Simulation summary

trigonal ZrTiSe2Te2 (P3m1, No. 156)
functional: HSE06+D3(BJ)
density of states within about 0.4 eV of the Fermi energy: 0.202 states/eV per atom

NiSiO3 (C2/c), (001) surface, 9.7 Å film
functional: optB88-vdW
remark: doubtful: the cells may differ in a second way, such as a distortion that only some of them made, so their differences needn't come from the stated change
EA: 5.91 eV

FeTi2O5 (P-1), N substituting for O (next to 2 Fe and 2 Ti), 1 in 20
functional: DFT (r2SCAN)
substitution energy: 3.25 eV

ScPS4 (P-1), sheet, 2 layers
functional: HSE06+D3
remark: doubtful: the result may have an error that comes from the set-up or the analysis
conduction-band effective mass: 1.01 m_0

cubic Cs2SrCdCl6 (Fm-3m, No. 225), neutral vacant strontium site (Va_Sr), 40-site supercell, all Δμ = 0 relative to the elemental phases
functional: DFT (PBEsol)
defect formation energy: 9.26 eV

Ti4GeC2Bi (P-6m2)
functional: hybrid DFT (HSE06)
computed band gap: 0.00 eV

tetragonal TaIr3Al2 (P4/mmm, No. 123), neutral vacant tantalum site (Va_Ta), 24 atoms per supercell
functional: DFT (r2SCAN)
mean outward NN displacement Δr around the defect: -0.044 Å
maximum host-atom displacement Δr_max: 0.089 Å

HfPt7 (I4/mmm)
functional: DFT (PBEsol)
volume: 15.5 Å³ per atom